{"formula": "hexagonal LiSrP", "sg": "P-6m2, hexagonal", "case": "(11-20) slab, 8.5 Å film", "xc": "HSE", "calculated Eg [eV]": 1.01}
{"formula": "TiPt3CuAg", "sg": "Pm", "xc": "r²SCAN", "calculated Eg [eV]": 0.00}
{"formula": "tetragonal ZrNi₂Si₂", "sg": "P4/nmm, tetragonal", "case": "(1 0 0) slab, 7.6 Å film", "xc": "WC", "calculated Eg [eV]": 0.00}
{"formula": "monoclinic Sc₂PtSn", "sg": "P2₁/m, monoclinic", "case": "(0 1 0) slab, 4.4 Å film", "xc": "r²SCAN", "remark": "doubtful: the gap is so narrow that the bands may be crossed or inverted", "calculated Eg [eV]": 0.03}
{"formula": "MoCoGe", "case": "(001)-oriented film, about 14 Å thick (on the ordered crystal's own axes), with Zr for the outermost Mo", "xc": "GGA-PBEsol", "calculated Eg [eV]": 0.00}
{"formula": "monoclinic In₅NP₃Sb", "sg": "Cm, monoclinic", "xc": "HSE", "calculated Eg [eV]": 0.00}
{"formula": "cubic NaCrF₆", "sg": "Fm-3m, cubic", "case": "(0 0 1) slab, 4.1 Å film", "xc": "HSE", "calculated Eg [eV]": 2.99}
{"formula": "trigonal MgCd₂HgTe₄", "sg": "P3m1, trigonal", "case": "(11-20) slab, 11.5 Å film", "xc": "HSE", "calculated Eg [eV]": 1.99}
{"formula": "tetragonal MgAg₂SiS₄", "sg": "I-42m, tetragonal", "case": "(1 0 0) slab, 13.7 Å film", "xc": "HSE", "calculated Eg [eV]": 2.20}
{"formula": "Fe2CoNi", "sg": "R3m", "case": "(11-20) surface, 3.7 Å film", "xc": "HISS", "calculated Eg [eV]": 0.00}
{"formula": "rhombohedral ScI₃", "sg": "R-3, rhombohedral", "case": "two-dimensional structure, 4 layers", "xc": "HISS", "calculated Eg [eV]": 3.69}
{"formula": "Mn2ZrGe2", "sg": "I4/mmm", "case": "(100) surface, 7.5 Å film", "xc": "r²SCAN", "calculated Eg [eV]": 0.00}
{"formula": "rhombohedral Ba₂IrGa", "sg": "R3m, rhombohedral", "xc": "r²SCAN+SOC", "calculated Eg [eV]": 0.00}
{"formula": "KCoCl3", "case": "(10-10) film, about 12 Å thick (on the ordered crystal's own axes), with Rb for the outermost K", "xc": "HSE", "remark": "doubtful", "calculated Eg [eV]": 3.73}
{"formula": "monoclinic MgVI₄", "sg": "P2/m, monoclinic", "xc": "LDA", "calculated Eg [eV]": 0.73}
{"formula": "Pt7Pd2", "sg": "P-31m", "case": "(0001) surface, 13.5 Å film", "xc": "LDA", "calculated Eg [eV]": 0.00}